Computed values

PBEsol at r²SCAN's lattice run on sapphire (Al2O3), oxygen-site carbon, charge state -1, C2 symmetry finished: mean separation of the defect's carbon atom from 2 neighbouring aluminum atoms = 1.879 Å